First-principles data

Bi2Sb2Se3Te3 in C2/m, sheet, 2 layers | HSE | ionization potential: 5.2 eV
Al3PAs2 in Imm2, #44, neutral vacancy on the Al sublattice (next to 2 As and 2 P), 30-atom cell, from the pure elements | GGA-PBE | energy of formation: 4.4 eV